Task: estimate the DFT (LDA) result for MnIr₃Al₂ (P-3m1) (spin spiral, turn angle 90°) (remark: doubtful).
Answer: E − E(FM start) 51.81 meV per Mn atom

Q: What does hybrid DFT (HSE06) give for Cs2PtIClBr2 (Pm)?
A: The B0 is 8 GPa.